Simulation summary

We ran GGA-PBE on a (001)-oriented film of NiB (thickness ≈ 9 Å, Al substituted for the outermost B) and found that its theoretical energy gap is 0.00 eV.

We ran WC on Ga2Li3 [R-3m] and found that its theoretical energy gap is 0.00 eV.

When a neutral In-on-As antisite in In3GaAs4 [P-43m] (32-atom cell, from the pure elements) is calculated with GGA-PBE, the E_form is 2.12 eV.

When GaAlW2B2 [C2] is calculated with r²SCAN, the average DOS within approximately ±0.4 eV of the Fermi level is 0.196 states/eV per atom.

When the (110) face of rock-salt BaSe (film thickness 14.1 Å) is calculated with GGA-PBE, the E_surf is 0.59 J/m^2.

We ran vdW-DF-cx on L12 Pd3Ti and found that its average DOS within approximately ±0.4 eV of the Fermi level is 0.376 states/eV per atom.

When a nanosheet of LiSbO2 [P4mm] (3-layer-thick film) is calculated with DFT-LDA, the theoretical E_g^dir is 1.729 eV.

When SnZrGeSiO8 [Imm2] is calculated with GGA-PBE (remark: doubtful: it includes the strain energy of another functional's geometry), the formation enthalpy is -2.14 eV/atom.